{"formula": "zirconium gold carbide (Zr3AuC)", "sg": "Cmcm", "xc": "r2SCAN meta-GGA", "density of states within about 0.2 eV of the Fermi level [states/eV per atom]": 0.544}
{"formula": "LaIr2GeSi", "sg": "I4mm", "xc": "HSE06 hybrid DFT", "density of states within about 0.2 eV of the Fermi level [states/eV per atom]": 0.242}
{"formula": "rock-salt GaP", "sg": "Fm-3m", "case": "neutral Li interstitial, 32-atom cell", "xc": "DFT (PBEsol)", "density of states within about 0.4 eV of the Fermi level [states/eV per atom]": 0.415}
{"formula": "MnV2WO8", "sg": "Cmmm", "xc": "SevenNet-l3i5 (machine-learned potential)", "volume [Å³ per atom]": 11.2}
{"formula": "magnesium cadmium mercury selenide (MgCd2Hg2Se5)", "sg": "I-4m2", "case": "(100) facet, 6.5 Å film", "xc": "r2SCAN meta-GGA", "computed smallest direct gap [eV]": 1.348}
{"formula": "LaAg2Sn2", "sg": "I4/mmm", "case": "neutral Sn vacancy, 25-atom cell", "xc": "HISS", "density of states within about 0.4 eV of the Fermi level [states/eV per atom]": 0.285}
{"formula": "indium titanium oxide (In2Ti2O7)", "sg": "C2/m", "case": "(110) facet, 15.6 Å film", "xc": "HSE06 hybrid DFT", "computed smallest direct gap [eV]": 4.595}
{"formula": "pilsenite (Bi4Te3)", "xc": "HSE06 hybrid DFT", "remark": "doubtful: the k-points may have missed a band edge, or a crossing of bands", "computed gap between filled and empty levels [eV]": 0.056}
{"formula": "Mn-Al compound Mn5Al", "sg": "Cmmm", "case": "(100) facet, 3.9 Å film", "xc": "PBEsol+SOC", "remark": "doubtful", "net moment [μB per atom]": 0.11}
{"formula": "Ta-W-Mo compound TaW4Mo", "sg": "P21/m", "case": "zirconium dopant on a tantalum site (Zr_{Ta}), 1 in 4", "xc": "rev-vdW-DF2", "density of states within about 0.4 eV of the Fermi level [states/eV per atom]": 0.439}
{"formula": "BiInSb2Se6", "sg": "Cm", "case": "two-dimensional (2D) nanosheet, 2 layers", "xc": "HSE06+D3", "remark": "doubtful", "ionization potential [eV]": 5.59}
{"formula": "CsAsH2(010) surface", "sg": "Cm", "case": "5.9 Å film", "xc": "r2SCAN meta-GGA", "electron affinity [eV]": 1.27}
{"formula": "Ca2Pd2Bi", "sg": "P4/mbm", "case": "(100) surface, 7.8 Å film", "xc": "DFT (PBEsol)", "work function [eV]": 2.92}
{"formula": "LaGeI", "sg": "P-3m1", "case": "sheet, 1 layer", "xc": "r2SCAN+D3(BJ)-ATM+SOC", "remark": "doubtful", "density of states within about 0.2 eV of the Fermi level [states/eV per atom]": 0.298}
{"formula": "TlCdSb", "sg": "Pnma", "case": "(010) surface, 7.4 Å film", "xc": "HSE06 hybrid DFT", "electron affinity [eV]": 3.85}
{"formula": "Ge4SSe3", "sg": "Pm", "xc": "r2SCAN meta-GGA", "remark": "doubtful: it includes the strain energy of another functional's geometry", "energy of formation [eV per atom]": -0.22}